Calculated properties

crystal & symmetry & system & method & result \\
\hline
Zr$_{3}$MoSi$_{2}$ & Fmm2 & - & DFT (LDA) & D(E) averaged from about 0.2 eV below to about 0.2 eV above E$_{F}$ 0.660 states/eV per atom \\
HfRuTi$_{2}$N$_{2}$ & Pm & - & DFT (r2SCAN) & D(E) averaged from about 0.2 eV below to about 0.2 eV above E$_{F}$ 0.487 states/eV per atom; ħω_p (directional average) 3.251 eV; ρ × λ (directional average) 15.74 10⁻¹⁶ Ω m² \\
ordered LaGa$_{0.5}$Al$_{0.5}$ & R3m & - & rVV10+SOC & D(E) averaged from about 0.2 eV below to about 0.2 eV above E$_{F}$ 0.704 states/eV per atom \\
Ti$_{4}$AsInN$_{2}$ & P$\bar{6}$m2 & on the lattice of Ti4AuInN2 & optB88-vdW & D(E) averaged from about 0.2 eV below to about 0.2 eV above E$_{F}$ 0.644 states/eV per atom \\
CuSb & Fm$\bar{3}$m & - & DFT (LDA) & D(E) averaged from about 0.2 eV below to about 0.2 eV above E$_{F}$ 0.443 states/eV per atom; average Fermi velocity 12.42 10⁵ m/s; ħω_p (directional average) 10.01 eV; ρ × λ (directional average) 6.312 10⁻¹⁶ Ω m² \\
TaVSn & Imma & on the lattice of TaVAl & hybrid DFT (HSE06) & D(E) averaged from about 0.2 eV below to about 0.2 eV above E$_{F}$ 0.371 states/eV per atom \\
HfZr$_{4}$Ga & P4/mmm & - & DFT (PBEsol) & D(E) averaged from about 0.2 eV below to about 0.2 eV above E$_{F}$ 1.067 states/eV per atom; Voigt–Reuss–Hill shear modulus 35.74 GPa; VRH Young's modulus 96.32 GPa; elastic stiffness c11 161.7 GPa; elastic stiffness c12 59.02 GPa; elastic stiffness c13 92.85 GPa \\
TaNbCo$_{3}$Cu & R3m & +3% biaxial strain in the (0001) plane & HSE12s & D(E) averaged from about 0.2 eV below to about 0.2 eV above E$_{F}$ 0.405 states/eV per atom; strain energy 25.97 meV/atom; avg. in-plane stress (+ = tension) 10.36 GPa \\
Mg2AgAl & P63/mmc & on the lattice of Mg2PdAl & hybrid DFT (HSE06) & D(E) averaged from about 0.2 eV below to about 0.2 eV above E$_{F}$ 0.242 states/eV per atom \\
TiMo2 & Cmmm & on the lattice of TiNb2 & hybrid DFT (HSE06) & D(E) averaged from about 0.2 eV below to about 0.2 eV above E$_{F}$ 1.034 states/eV per atom \\
ZrNbCN & P4/mmm & - & DFT (r2SCAN) & D(E) averaged from about 0.2 eV below to about 0.2 eV above E$_{F}$ 0.363 states/eV per atom; average Fermi velocity 7.820 10⁵ m/s; Voigt–Reuss–Hill shear modulus 180.2 GPa; VRH Young's modulus 445.7 GPa; elastic stiffness c11 533.9 GPa; elastic stiffness c12 219.2 GPa \\
CrGe$_{4}$ & Im$\bar{3}$m & - & DFT (PBEsol) & D(E) averaged from about 0.2 eV below to about 0.2 eV above E$_{F}$ 0.639 states/eV per atom; spin polarisation in the vicinity of the Fermi level 23.62 %; Voigt–Reuss–Hill shear modulus 50.91 GPa; VRH Young's modulus 129.2 GPa; elastic stiffness c11 137.9 GPa; elastic stiffness c12 70.80 GPa \\
ordered HfTa$_{0.5}$Nb$_{0.5}$Ge & Immm & - & r2SCAN+D3(BJ)-ATM+SOC & D(E) averaged from about 0.2 eV below to about 0.2 eV above E$_{F}$ 0.415 states/eV per atom \\
NiAu$_{4}$Ag & P4/mmm & - & r2SCAN+rVV10 & D(E) averaged from about 0.2 eV below to about 0.2 eV above E$_{F}$ 0.437 states/eV per atom \\
BaGe$_{2}$ & I4$_{1}$/amd & on the lattice of BaSi2 & WC & D(E) averaged from about 0.2 eV below to about 0.2 eV above E$_{F}$ 0.313 states/eV per atom \\
ZnAlB$_{4}$ & P6/mmm & on the lattice of MgAlB4 & DFT (r2SCAN) & D(E) averaged from about 0.2 eV below to about 0.2 eV above E$_{F}$ 0.124 states/eV per atom \\